Calculated properties

V_N–O complex near the SiO<sub>2</sub>/polar Al<sub>0.25</sub>Ga<sub>0.75</sub>N interface, depth 1.3 Å in Al<sub>0.25</sub>Ga<sub>0.75</sub>N from interface 1 between metal-polar (0001) Al<sub>0.25</sub>Ga<sub>0.75</sub>N and SiO<sub>2</sub> by HSE06 hybrid DFT (remark: one site in one model; this method missed its lab check) -> isotropic Ga-69 hyperfine coupling of the atom with the most spin (charge state 0) 5081.6 MHz
InP (F-43m, #216), struck P lattice atom, E<sub>PKA</sub> = 10.9 eV, single run, coordination 4 In, 144-atom box, 0 K, recoil angle ≈3° to [100] and 52° to a PKA-to-neighbor bond vector, impact parameter b = 1.9 Å for In 4.5 Å ahead by r2SCAN molecular dynamics -> time of the highest potential energy 88.5 fs, distance of the struck atom from its site (at the highest potential energy) 3.51 Å, closest In-In approach in the cell 2.76 Å, closest In-P approach in the cell 2.10 Å, closest P-P approach in the cell 2.01 Å